First-principles data

With r2SCAN, we obtain for CrMn2Ir5 (Pbam) a magnitude of the Cr spin magnetic moment with spin-orbit coupling of 2.75 Bohr magnetons, a magnitude of the Mn spin magnetic moment with spin-orbit coupling of 3.24 Bohr magnetons, a magnitude of the Ir spin magnetic moment with spin-orbit coupling of 0.21 Bohr magnetons and a total spin magnetic moment with spin-orbit coupling of 2.36 μB per formula unit. With r²SCAN+U, we obtain for CsPu2F7 (Cmmm) a magnitude of the Pu spin magnetic moment with spin-orbit coupling of 4.24 Bohr magnetons. Calculations on NiAu2GeO4 (P2/m) with r²SCAN+U yield a magnitude of the Ni spin magnetic moment with spin-orbit coupling of 1.68 Bohr magnetons. With r²SCAN+U, we obtain for tetragonal CeAmV2O8 (I-4m2) a magnitude of the Ce spin magnetic moment with spin-orbit coupling of 0.86 Bohr magnetons, a magnitude of the Am spin magnetic moment with spin-orbit coupling of 5.31 Bohr magnetons and a total spin magnetic moment with spin-orbit coupling of 6.82 μB per formula unit. With r2SCAN, we obtain for trigonal Rb3LiPu2O9 (P-3m1) a magnitude of the Pu spin magnetic moment with spin-orbit coupling of 1.11 Bohr magnetons. With r²SCAN+U, we obtain for Tl2CaNiF6 (Fm-3m) a magnitude of the Ni spin magnetic moment with spin-orbit coupling of 1.76 Bohr magnetons. Calculations on monoclinic Rb2TlTcI8 (P2/m) with r²SCAN+rVV10 yield a magnitude of the Tc spin magnetic moment with spin-orbit coupling of 1.99 Bohr magnetons. Calculations on tetragonal Pd12Pt3In (P4/mmm) with r2SCAN yield a magnitude of the Pd spin magnetic moment with spin-orbit coupling of 0.05 Bohr magnetons, a magnitude of the Pt spin magnetic moment with spin-orbit coupling of 0.06 Bohr magnetons and a total spin magnetic moment with spin-orbit coupling of 0.79 μB per formula unit.